Computed values

DFT (r2SCAN) run on Au2HfIn [P4/mmm, tetragonal] finished: mean Au Bader volume = 23.1 Å^3, mean Hf Bader volume = 13.9 Å^3, mean In Bader volume = 18.3 Å^3
DFT (r2SCAN) run on Hf2AgZn2 [P4/mbm, tetragonal] finished: mean atomic volume = 18 A^3/atom
r²SCAN+U run on Ni(OH)2 [Cm, monoclinic] finished: net magnetization = 0.0 μB/atom
DFT (r2SCAN) run on TaCuAu [P-6m2] finished: resistivity–mean free path product along the worst axis = 28.4 ×10⁻¹⁶ Ω m²
r²SCAN+rVV10 run on C9H12N4S [P-1, triclinic] finished: electron effective mass along a direction 13° from [111] = 28 m_e, electron effective mass along a direction 4° from [10−1] = 48 m_e
DFT (r2SCAN) run on Co4Ni7Pt [P-1, triclinic] finished: distance between nearest cobalt atoms = 2.41 Å, distance between the nearest cobalt and nickel atoms = 2.42 Å, distance between nearest nickel atoms = 2.42 Å, distance between the nearest nickel and platinum atoms = 2.51 Å
r²SCAN+rVV10 shifted to the HSE06 gap run on Na2LaBiS4 [P2/m, monoclinic] finished: index of refraction at 589 nm approximately perpendicular to the bc-plane = 2.60, refractive index at 589 nm at 4° to the c axis = 2.80, refractive index at 589 nm for light polarized along b = 2.85
DFT (r2SCAN) run on Ru4Al3Si [P4/mmm, tetragonal] finished: second-order elastic constant C11 = 400 GPa, second-order elastic constant C12 = 162 GPa, second-order elastic constant C13 = 155 GPa, second-order elastic constant C33 = 384 GPa, second-order elastic constant C44 = 129 GPa, second-order elastic constant C66 = 132 GPa
r²SCAN+rVV10 run on KTl2NdBr6 [R3, rhombohedral] finished: DOS effective mass m_d* of the conduction band = 4.2 m_e, electron effective density of states (Nc) at 300 K = 2.2e+20 per cm³, CB1–CB2 separation = 0.09 eV, valence-band hole effective mass = 4.1 m_e, hole DOS effective mass = 3.7 m_e, effective DOS N_v (T = 300 K) = 1.8e+20 per cm³
r²SCAN+rVV10 run on HgZn2In2I6 [P-1] finished: energy above hull (E_hull) = 41 meV per atom, cohesion energy = 2.16 eV atom⁻¹, density = 5.42 g/cm^3, ΔE_f with SOC = -0.495 eV atom⁻¹
DFT (r2SCAN) run on NiPd2Pt2 [I4/mmm, tetragonal] finished: hyperbolic bandwidth = 0.00 eV, average interband contribution to Im(ε) in the 800–2500 nm range = 55
DFT (r2SCAN) run on RbCuZnS2 [Cmme, orthorhombic] finished: distance between the nearest copper and sulfur atoms = 2.15 Å, distance between the nearest zinc and sulfur atoms = 2.38 Å, distance between the nearest rubidium and sulfur atoms = 3.41 Å
r²SCAN+rVV10 run on Sr3Pd2As3 [Cmcm] finished: mean atomic volume = 24 A^3/atom
r²SCAN+rVV10 run on C6H8Cl3NO [P21/c, monoclinic] finished: mean C Bader volume = 10.0 Å^3, mean H Bader volume = 3.8 Å^3, mean O Bader volume = 20.3 Å^3, mean N Bader volume = 13.8 Å^3, mean Cl Bader volume = 32.1 Å^3
r²SCAN shifted to the HSE06 gap run on Na2Ag2CdCl6 [C2/m] finished: static refractive index n(0) = 1.80, electronic contribution to the dielectric constant = 3.25, index of refraction at 589 nm = 1.84, Δn (long-wavelength limit) = 0.012, double refraction for 589 nm light = 0.016, Abbe no. = 33
DFT (r2SCAN) run on CsLuW2O8 [P2/c, monoclinic] finished: shear modulus G = 31.0 GPa, Young modulus = 75.4 GPa, negative ratio of transverse to axial strain = 0.22, density = 7.45 g/cm^3, bulk modulus = 36.1 GPa, universal elastic anisotropy (A_U) = 1.9
r²SCAN+rVV10 run on C20H14N6PdS4 [P-1] finished: second-order elastic constant C11 = 22.9 GPa, second-order elastic constant C12 = 7.9 GPa, second-order elastic constant C13 = 11.3 GPa, second-order elastic constant C22 = 16.0 GPa, second-order elastic constant C23 = 11.4 GPa, second-order elastic constant C33 = 41.0 GPa
DFT (r2SCAN) run on MoIn4 [Im-3m, cubic] finished: real part ε_1 of the complex permittivity for 633 nm light = 20, Im(ε) at 633 nm = 17
DFT (r2SCAN) run on NiIr3Ga3 [Cmmm, orthorhombic] finished: distance between the nearest nickel and gallium atoms = 2.53 Å, distance between the nearest iridium and gallium atoms = 2.54 Å
DFT (r2SCAN) run on Sc8IrGa3 [P63mc, hexagonal] finished: distance between the nearest scandium and iridium atoms = 2.60 Å, distance between the nearest scandium and gallium atoms = 2.74 Å
r²SCAN shifted to the HSE06 gap run on Ag2(HF)2(HF2)F2 [C2/c, monoclinic] finished: refractive index at 589 nm for light polarized along b = 0.69, 589 nm refractive index along an indicatrix axis inclined at 6° to a = 1.28, principal refractive index at 589 nm (axis nearly normal to the ab plane) = 1.60
DFT (r2SCAN) run on HfZrMoPt [F-43m] finished: imaginary dielectric function ε_2 (interband only) at 3 eV = 24, imaginary dielectric function ε_2 (interband only) at 5 eV = 10
DFT (r2SCAN) run on Pd4Cu5Au2 [C2/m] finished: Pd 4d projected DOS at the Fermi level (states/eV per Pd atom) = 0.36, Cu 3d projected DOS at the Fermi level (states/eV per Cu atom) = 0.12, Au 5d projected DOS at the Fermi level (states/eV per Au atom) = 0.083
DFT (r2SCAN) run on Pt2Sb [Aea2, orthorhombic] finished: reflectance (λ = 450 nm) = 56 %, reflectance (λ = 550 nm) = 58 %, reflectance (λ = 633 nm) = 59 %, reflectance (λ = 650 nm) = 59 %